Calculated properties

crystal  system  functional  remark  initial-state C 1s binding-energy shift caused by the defect (one atom 0.5 Å from the defect's centre) [eV]  initial-state C 1s binding-energy shift caused by the defect (one atom 1.6 Å from the defect's centre) [eV]  initial-state C 1s binding-energy shift caused by the defect (one atom 1.7 Å from the defect's centre, the lower in value of 2 sorts there) [eV]  initial-state C 1s binding-energy shift caused by the defect (one atom 1.7 Å from the defect's centre, the higher in value of 2 sorts there) [eV]  initial-state O 1s binding-energy shift caused by the defect (one atom 2.2 Å from the defect's centre) [eV]  initial-state Si 2p binding-energy shift caused by the defect (one atom 2.9 Å from the defect's centre, the lower in value of 2 sorts there) [eV]
4H-SiC(11-20) with an overlayer of SiO2  Si vacancy (charge -1; spin moment 1 μB; 2.2 Å into the 4H-SiC from the interface; nearest its centre are C at 0.5 Å, C at 1.6 Å and C at 1.7 Å) in a stack  PBEsol on HSE06 geometries  atoms' shifts narrowly missed their lab check; one small model of the interface; includes a wider rearrangement of the stack; atoms move off their sites  2.01  0.24  0.44  0.60  -0.61  -0.61